First-principles data

Mg$_2$Zn$_3$S$_4$Te (No. 160) was studied in LDA, where its E$_f$ equals -0.98 eV per atom.
Within rev-vdW-DF2, TaW$_3$S$_5$Te$_3$ (No. 156) (-0.75% equibiaxial strain in (0001)) is found to have a density of states N(E) averaged over approximately E$_F$ ± 0.4 eV of 0.245 states/eV per atom, a strain energy per atom of 1.716 meV/atom and a direction-averaged in-plane stress σ$_{ip}$ (positive for tension) of -1.723 GPa.
Within BEEF-vdW, C$_6$H$_2$B$_2$Cl$_2$Se$_4$ (No. 2) (-3% (001) biaxial strain, out-of-plane dimension fixed) is found to have a theoretical smallest valence-to-conduction band gap at the same k-point of 2.892 eV.
Within PBEsol, Ta$_2$Nb$_2$VC$_5$ (No. 160) (+0.75% equibiaxial strain in (0001)) is found to have a density of states N(E) averaged over approximately E$_F$ ± 0.2 eV of 0.382 states/eV per atom and a direction-averaged in-plane stress σ$_{ip}$ (positive for tension) of 4.325 GPa.
Hf2Pt3 (Cmcm) was studied in SOGGA, where its theoretical E$_{gap}$ equals 0.00 eV.
Cu2Fe3Ho (P6/mmm) was studied in MACE-MPA-0 (machine-learned potential), where its elastic stiffness c44 equals 53.30 GPa, its ν (Hill average) equals 0.285, its v$_L$ (polycrystal) equals 4.551 km/s, its transverse wave speed c$_T$ in a polycrystalline solid equals 2.496 km/s and its Debye temperature derived from elastic moduli equals 337.3 K.
chalcopyrite AgAlTe$_2$ was studied in HSE06, where its electron effective mass equals 0.14 m0.
Ga$_8$N$_4$As$_3$Sb (No. 156) was studied in PBEsol, where its V/N equals 17.2 Å3/atom.
Ba2CoZnO2S2 (P3m1) (+2.4% biaxial strain in the (0001) plane) was studied in LAK, where its maximum spin magnetic moment on a single atom equals 2.556 μB.
Zr4Ni7Ge6 (Im-3m) was studied in PBEsol, where its density of states N(E) averaged over approximately E$_F$ ± 0.4 eV equals 0.767 states/eV per atom.
Within HSE06+D3, ScTaS$_4$ (No. 10) (+1.6% equibiaxial strain in (100)) is found to have a theoretical smallest valence-to-conduction band gap at the same k-point of 1.030 eV, a strain energy per atom of 5.234 meV/atom and a direction-averaged in-plane stress σ$_{ip}$ (positive for tension) of 2.481 GPa.
Within LDA, TiIr (No. 221) (at a pressure of 4 GPa) is found to have a density of states N(E) averaged over approximately E$_F$ ± 0.2 eV of 1.712 states/eV per atom.
Within PBEsol, URh2Pb2 (I4/mmm) is found to have a density of states N(E) averaged over approximately E$_F$ ± 0.4 eV of 1.789 states/eV per atom and a maximum spin magnetic moment on a single atom of 2.596 μB.
Within PBEsol, RaPtCl6 (R-3m) is found to have a V/N of 25.7 Å3/atom.
Within r2SCAN, RuCoCuAl (No. 99) (sheared by +4.5% between the [001] and [110] axes) is found to have a density of states N(E) averaged over approximately E$_F$ ± 0.2 eV of 0.738 states/eV per atom, a Fermi-surface average of v$_F$ of 3.207 10⁵ m/s, a spin polarization around the Fermi energy of -63.75 %, a maximum spin magnetic moment on a single atom of 1.352 μB, a strain energy per atom of 11.22 meV/atom and a shear stress of 6.515 GPa.
CrIr4Rh2Pd (P-4m2) was studied in PBEsol, where its V/N equals 13.6 Å3/atom.